Computed values

Th3P4-type As4Th3 by r2SCAN => bulk modulus 101 GPa
O3PtZn2 (P-4m2) by r2SCAN => bulk modulus 168 GPa
CrF3O3RbV (Cc) by r2SCAN+U => bulk modulus 74 GPa
B3F5O2 (P21) by r2SCAN => bulk modulus 21 GPa
Bi2MgCo2O8 (C2/m) by r2SCAN+U => bulk modulus 112 GPa
Al2GaKP4Sn (P63mc) by r2SCAN+rVV10 => bulk modulus 62 GPa
ScZrN2 (P63/mmc) by PBEsol => bulk modulus 237 GPa
Bi2Na3Sn (Pmma) by r2SCAN+rVV10 => bulk modulus 34 GPa
Al5HS8 (P1) by r2SCAN => bulk modulus 39 GPa
Cs2HfInO12V3 (P213) by r2SCAN+U => bulk modulus 63 GPa
strontium disilicide (P42/mmc) by r2SCAN => bulk modulus 55 GPa; vs experiment: SrSi2 (SrSi2 type, P4332): bulk modulus = 50.3 GPa
V3WRe (I4mm) by r2SCAN => bulk modulus 262 GPa